| Formula | Symmetry | System | Theory | Remark | Result |
|---|---|---|---|---|---|
| H3O⁺-mediated Si–N hydrolysis in the SiN_x cluster model SiF3-NHSi(OH)3 in aqueous acid | - | microsolvated by 3 extra waters, 1 mol/L etchant, associative route | LC-ωPBE-D3(BJ)/SMD//B3LYP-D4 | this method missed its lab check; ωB97M-V's Si-N barriers are far below those from measured etch rates | Gibbs energy of activation at 25 °C taken as the largest increase from the reactants or any preceding minimum 56.3 kJ mol⁻¹; log10 of the reaction rate per bond in 1/s from the Eyring equation at 25 °C with 1 M etchant 2.9 |
| bare Cu(110) surface | - | ordered monolayer of the thiol C6H6S (R-SH → RS* + ½ H2, R = phenyl), 3.72 molecules/nm², 1 per cell | BEEF-vdW on rev-vdW-DF2 geometries | this kind of calculation missed its lab check; without the metal adatoms that real thiolates bind; such changes were mostly too negative; a thicker slab binds a little more weakly | overlayer-induced change in work function ΔW -0.43 eV |
| NH2/NH-terminated β-Si3N4(0001) (6.0 NH2 nm⁻², 6.0 NH nm⁻²) | - | band of the symmetric N-H stretch of NH2 bonded to Si (one mode per cell) at the reacting site before the step N-HfCl3* + N2H4 → N-HfCl2(NHNH2)* + HCl (earlier: HfCl4 binds at N-H and loses Cl as HCl), 1.5 nm² surface cell | rev-vdW-DF2 | such values missed their lab check in r2SCAN+rVV10 | band position (harmonic approximation) 3438 1/cm |
| outward diffusion of B at the Al/Rh-terminated RhAl(110) surface | - | 1.3 B atoms/nm², from its most stable site 2.15 to 4.3 Å deep to that up to 2.15 Å deep | BEEF-vdW + harmonic transition-state theory on rescaled rev-vdW-DF2 geometries and vibrations | not checked against measurements | decadic logarithm of the 200 °C rate coefficient in s⁻¹ 7.4; decadic logarithm of the 300 °C rate coefficient in s⁻¹ 8.4; decadic logarithm of the 400 °C rate coefficient in s⁻¹ 9.1 |
| bilayer of HfSSe (Se-Hf-S from the bottom) on HfSSe (S-Hf-Se from the bottom) in AbC CbA stacking | - | anion positions in capital letters, lowest atomic plane first | rev-vdW-DF2 | not checked against measurements; sensitive to the choice of valence shells | relative energy ΔE (reference: AbC AcB stacking) 68.63 meV per unit cell; perpendicular distance between facing atomic planes of neighbouring layers 3.646 Å |
| amorphous indium zinc oxide with an atomic In:Zn ratio of 1:3 | - | O atom (bonded to 1 In and 3 Zn; 3.64 Å from the defect) at an O vacancy (charge +2; the missing O was bonded to 1 In and 3 Zn; nearest metals Zn at 2.1 Å, Zn at 2.1 Å, In at 2.5 Å, Zn at 2.8 Å and In at 3.3 Å) | r2SCAN | such values missed their lab check; a learned potential made the glass | C_Q (e²qQ/h) of ¹⁷O -2.70 MHz; electric-field-gradient (EFG) asymmetry η 0.61 |
| TiAlN2 | I41/amd | point defect S_i, S kicks out one N and occupies its site, H2S and H2 partial pressures of 1 bar each, neglecting compound formation | RPBE on rescaled r2SCAN geometries | not checked against measurements; the small cell strains the interstitial, raising its energy | log10 of the sulfur solubility (atoms per host atom) at 100 °C -85.1; log10 of the sulfur solubility (atoms per host atom) at 400 °C -48.4; log10 of the sulfur solubility (atoms per host atom) at 800 °C -31.3 |
| silicon vacancy near the interface of SiO2 with the (001) surface of relaxed Si0.75Ge0.25 | - | 7.9 Å from interface 1 on the Si0.75Ge0.25 side, at a site with 1 Ge and 3 Si nearest neighbours | TASK | one site in one model; the same calculation in HSE06 missed its lab check | effective Hubbard correlation energy U of the defect at charge +1 0.30 eV |
| an O vacancy near the interface of amorphous Al2O3 on β-Ga2O3(-201) | - | 3.1 Å into the amorphous Al2O3 from interface 1, at a site bonded to 3 Al, Fermi level at the VBM of β-Ga2O3, against O2 molecules | HISS | one site in one model; a lower structure may be missing; not checked against measurements | E^f (q = +2) -3.99 eV |
| wurtzite GaN | - | Be_Ga–F_N center, most favourable atomic arrangement for each defect charge | DD-r2SCAN | not checked against measurements | lowest of the three principal elastic dipole components, charge +1, Fermi level pinned to the VBM (positive = lattice dilation) -6.4 eV; P_2 (principal elastic dipole components ordered P_1 ≤ P_2 ≤ P_3, positive = expansive), q = +1, E_F = E_VBM -2.6 eV; maximum principal elastic dipole, charge +1, E_F − E_VBM = 0 (positive for expansion) 3.6 eV |
| Ta2AlC | P63/mmc | bound B–vacancy pair, with the vacancy on the Ta site,, B coordination: 2 Al + 4 Ta, one Al relocated (Al site → Ta site) | r2SCAN | - | net Bader charge of boron -1.45 e; boron atomic volume V from Bader partitioning 17.4 Å^3 |
| [TaOF2(OH)2(H2O)]- in aqueous media | - | S = 0 state in a distorted octahedral environment | B3LYP-D4/C-PCM with no outer waters | - | O–H bond length for the most positively charged H 0.971 Å; zero-point energy (ZPE) 145.2 kJ mol⁻¹; coordination number of the Ta center 6 |
| amorphous In-Ga oxide (In:Ga = 2:1) | - | O vacancy (charge +2) | r2SCAN | not checked against measurements; a learned potential made the glass; with the core hole its sign may differ; some sites aren't minima in HSE06; some sites include a lasting rearrangement of the glass | 1σ of the initial-state O 1s ΔBE across 35 sites (mean over O within 4 Å of the defect, vs. the same atoms without the defect) 0.12 eV |
| bond scission in SiHBr* yielding SiH* + Br* on Si-terminated HfSi(210) (axes chosen so that b < c < a) | - | - | optB88-vdW//rev-vdW-DF2 | the same calculation in rev-vdW-DF2 missed its lab check | barrier height from the adsorbed reactant to the transition state 0.01 eV |
| α-cristobalite SiO2(101) surface with 4.9 single silanol groups per nm² | - | band of the symmetric C-H stretch of CH3 bonded to O (3 modes per cell) at the reacting site before the step O-Hf(OMe)3* + H2S → O-Hf(OMe)2(SH)* + MeOH (earlier: Hf(OMe)4 monomer binds at O-H and loses OMe as MeOH), 1.6 nm² surface cell | rev-vdW-DF2 | not checked against measurements | infrared band strength per cell for out-of-plane polarisation 81 km/mol |
| GB diffusion of Cl in the Σ5 (210)[001] symmetric tilt GB of fcc Ir | - | - | RPBE | the same calculation in r2SCAN missed its lab check | vacancy-mediated migration barrier of substitutional Cl on Ir sites along [001], as an Cl–vacancy pair 2.07 eV; vacancy-mediated migration barrier of substitutional Cl on Ir sites along [1-20], as an Cl–vacancy pair 2.46 eV; E_m of the Cl interstitial/interstitialcy along [001] 0.68 eV; E_m of the Cl interstitial/interstitialcy along [1-20] 1.30 eV |